crystal & symmetry & case & method & S (n-type, 10²⁰ cm⁻³, 600 K, τ ∝ 1/DOS) [μV/K] & Seebeck coefficient at 600 K and a hole concentration of 10²⁰ cm⁻³ (scattering rate proportional to the DOS) [μV/K] \\
\hline
ZrTeS & C2/m, #12 & temperature: 600, bands: hse06, doping: 20 & Boltzmann transport with scattering in proportion to the density of states (r²SCAN's bands fitted to HSE06's, with spin-orbit coupling) & -32 & 69 \\